Simulation summary

HfSiO4 in Pmn21, (100) face, t_film = 8.9 Å / revPBE / calculated band gap: 3.24 eV [experiment: bulk HfSiO4 (amorphous): band gap = 6.0 eV]